Computed values

The reaction Hf(NMe2)4 → HfC8H24N4(H)* (in which the surface's O-H bond parts, with what it took from the surface in brackets; Hf(NMe2)4 = tetrakis(dimethylamido)hafnium) at a full inhibitor layer of butyl(dimethylamino)dimethylsilane (bound by SiMe2(nBu)(NMe2) + H* → SiC6H15* + C2H7N; 2.5 per nm²) on OH-terminated amorphous HfO2 (6.7 OH nm⁻²) (1.19 nm² cell, gas at 10 Pa) was studied in transition-state theory on ωB97M-V//r2SCAN+rVV10 (remark: not checked against measurements; one patch of a glass that a learned potential made; with estimated vibrations), where its Arrhenius activation energy of the reaction from the adsorbed state (250 °C) equals 1.34 eV, its log10 of the rate constant of the reaction from the adsorbed state in s⁻¹ (250 °C) equals -3.0 and its log10 of the forward rate per site in s⁻¹, ignoring the reverse reaction (250 °C) equals -10.9. The reaction MoCl5 → MoCl4* + Cl* at a full inhibitor layer of phenylphosphonic acid (bound by PhPO3H2 → PC6H6O3* + ½ H2; 4.5 per nm²) on bare TiN(100) (1.78 nm² cell, gas at 10 Pa) was studied in transition-state theory on r2SCAN+rVV10 (remark: not checked against measurements; each molecule is taken to wait as the bound ion; from a constrained structure, not a true saddle; the adsorbed precursor is ionized, so this holds only at about one per cell; the top may be a constrained point on the way into the layer; with estimated vibrations), where its Arrhenius activation energy of the reaction from the adsorbed state (400 °C) equals 1.44 eV, its log10 of the prefactor of the reaction from the adsorbed state in s⁻¹ (400 °C) equals 11.2, its log10 of the rate constant of the reaction from the adsorbed state in s⁻¹ (400 °C) equals 0.4 and its log10 of the forward rate per site in s⁻¹, ignoring the reverse reaction (400 °C) equals 0.3. The reaction Ru(EtCp)2 → C14H17Ru* + H* (by C-H scission; Ru(EtCp)2 = bis(ethylcyclopentadienyl)ruthenium) at a full inhibitor layer of (dimethylamino)trimethylsilane (bound by SiMe3(NMe2) → SiC5H14N* + ½ H2; 2.2 per nm²) on clean Ru(10-10) (0.92 nm² cell, gas at 10 Pa) was studied in transition-state theory on r2SCAN+rVV10 (remark: not checked against measurements; its electronic state is in doubt; r2SCAN+rVV10's magnetism here may be an artefact; with estimated vibrations), where its Arrhenius activation energy of the reaction from the adsorbed state (250 °C) equals 0.49 eV, its log10 of the prefactor of the reaction from the adsorbed state in s⁻¹ (250 °C) equals 13.6 and its log10 of the rate constant of the reaction from the adsorbed state in s⁻¹ (250 °C) equals 8.9. The reaction TiI4 → TiI3* + I* at a full inhibitor layer of aniline (bound by aniline → C6H6N* + ½ H2; 5.4 per nm²) on clean Cu(111) (1.48 nm² cell, gas at 10 Pa) was studied in transition-state theory on rev-vdW-DF2//r2SCAN+rVV10 (remark: not checked against measurements; from a constrained structure, not a true saddle; its electronic state is in doubt; with estimated vibrations), where its Arrhenius activation energy of the reaction from the adsorbed state (400 °C) equals 4.20 eV, its log10 of the rate constant of the reaction from the adsorbed state in s⁻¹ (400 °C) equals -18.3 and its log10 of the reaction probability per collision (400 °C) equals -33.4. Within transition-state theory on r2SCAN+rVV10, the reaction Hf(NMe2)4 → C8H23HfN4* + H* (by C-H scission; Hf(NMe2)4 = tetrakis(dimethylamido)hafnium) at a full inhibitor layer of benzoic acid (bound by PhCOOH → C7H5O2* + ½ H2; 2.0 per nm²), less one molecule per cell, on clean W(110) (1.48 nm² cell, gas at 10 Pa) (remark: not checked against measurements; with estimated vibrations) is found to have a Arrhenius activation energy of the reaction from the adsorbed state (250 °C) of 0.30 eV, a log10 of the prefactor of the reaction from the adsorbed state in s⁻¹ (250 °C) of 13.1, a log10 of the rate constant of the reaction from the adsorbed state in s⁻¹ (250 °C) of 10.2, a log10 of the reverse rate constant in s⁻¹ (250 °C) of 8.2 and a log10 of the reaction probability per collision (250 °C) of 0.0. The reaction N-H* + HfCp(NMe2)3 → N-Hf(C5H5)(NMe2)2* + HNMe2 (HfCp(NMe2)3 = (cyclopentadienyl)tris(dimethylamido)hafnium) on β-Si3N4(0001) slab with coverages of 6.0 nm⁻² for Si-H and 6.0 nm⁻² for NH (1.50 nm² cell, gas at 10 Pa) was studied in transition-state theory on r2SCAN+rVV10 (remark: this method missed its lab check on sticking probabilities), where its Arrhenius activation energy of the reaction from the adsorbed state (250 °C) equals 1.62 eV, its log10 of the prefactor of the reaction from the adsorbed state in s⁻¹ (250 °C) equals 9.3, its log10 of the rate constant of the reaction from the adsorbed state in s⁻¹ (250 °C) equals -6.3, its log10 of the reverse rate constant in s⁻¹ (250 °C) equals 9.6 and its log10 of the reaction probability per collision (250 °C) equals -18.5. The reaction [C8H18O3P]* + Mo(CO)6 → [C8H18O3P]Mo(CO)5* + CO at a full inhibitor layer of octylphosphonic acid (bound by OctPO3H2 + OH* → PC8H18O3* + H2O; 4.1 per nm²) on OH-terminated amorphous SiO2 (4.1 OH nm⁻²) (1.45 nm² cell, gas at 10 Pa) was studied in transition-state theory on HSE06-D3(BJ)//r2SCAN+rVV10 (remark: not checked against measurements; a higher saddle may lie on the way; one patch of a glass that a learned potential made; the slab has a lower form; with estimated vibrations), where its Arrhenius activation energy of the reaction from the adsorbed state (250 °C) equals 3.34 eV, its log10 of the rate constant of the reaction from the adsorbed state in s⁻¹ (250 °C) equals -20.0, its log10 of the reverse rate constant in s⁻¹ (250 °C) equals 12.4 and its log10 of the reaction probability per collision (250 °C) equals -32.5. Within transition-state theory on r2SCAN+rVV10, the reaction O-H* + Ru(tmm)(CO)3 → O-Ru(CO)3(tmm·H)* (Ru(tmm)(CO)3 = tricarbonyl(trimethylenemethane)ruthenium) at a full inhibitor layer of butanethiol (bound by BuSH + OH* → C4H9S* + H2O; 5.7 per nm²), less one molecule per cell, on wurtzite CoO(0001) with 5.7 bridging OH per nm² (a model of native cobalt oxide) (1.40 nm² cell, gas at 10 Pa) (remark: not checked against measurements; a higher saddle may lie on the way; from a constrained structure, not a true saddle; with estimated vibrations) is found to have a Arrhenius activation energy of the reaction from the adsorbed state (250 °C) of 2.95 eV, a log10 of the prefactor of the reaction from the adsorbed state in s⁻¹ (250 °C) of 12.9, a log10 of the rate constant of the reaction from the adsorbed state in s⁻¹ (250 °C) of -15.5 and a log10 of the reaction probability per collision (250 °C) of -29.2. The reaction Ge-H* + Si3H8 → Ge-SiH(SiH3)2* + H2 on H-terminated Si0.5Ge0.5(100)-(2×1) (one H per dimer atom) (1.22 nm² cell, gas at 10 Pa) was studied in transition-state theory on ωB97M-V//r2SCAN+rVV10 (remark: r2SCAN+rVV10 missed its lab check on sticking probabilities; one random arrangement of the alloy), where its Arrhenius activation energy of the reaction from the adsorbed state (250 °C) equals 2.21 eV, its log10 of the rate constant of the reaction from the adsorbed state in s⁻¹ (250 °C) equals -8.6, its log10 of the reverse rate constant in s⁻¹ (250 °C) equals -12.3 and its log10 of the reaction probability per collision (250 °C) equals -20.5. The reaction Ru(tmm)(CO)3 → Ru(tmm)(CO)2* + CO (Ru(tmm)(CO)3 = tricarbonyl(trimethylenemethane)ruthenium) at a full inhibitor layer of pyridine (bound by pyridine → C5H4N* + H*; 2.0 per nm²) on OH-terminated a-MoO3 (4.1 OH/nm²) as a model for molybdenum native oxide (1.46 nm² cell, gas at 10 Pa) was studied in transition-state theory on optB88-vdW//r2SCAN+rVV10 (remark: not checked against measurements; a structure isn't fully relaxed; its electronic state is in doubt; one patch of a glass that a learned potential made; with estimated vibrations), where its Arrhenius activation energy of the reaction from the adsorbed state (250 °C) equals 1.60 eV and its log10 of the rate constant of the reaction from the adsorbed state in s⁻¹ (250 °C) equals -1.4. The reaction O-H* + MoCl5 → O-MoCl4* + HCl at a full inhibitor layer of trimethoxy(phenyl)silane (bound by SiPh(OMe)3 + H* → SiC8H11O2* + CH4O; 1.8 per nm²), less one molecule per cell, on OH-terminated amorphous Al2O3 (7.2 OH nm⁻²) (1.11 nm² cell, gas at 10 Pa) was studied in transition-state theory on r2SCAN+rVV10 (remark: not checked against measurements; one patch of a glass that a learned potential made; the slab has a lower form; with estimated vibrations), where its Arrhenius activation energy of the reaction from the adsorbed state (400 °C) equals 0.66 eV, its log10 of the prefactor of the reaction from the adsorbed state in s⁻¹ (400 °C) equals 13.2, its log10 of the rate constant of the reaction from the adsorbed state in s⁻¹ (400 °C) equals 8.3, its log10 of the reverse rate constant in s⁻¹ (400 °C) equals 8.7 and its log10 of the reaction probability per collision (400 °C) equals 0.0.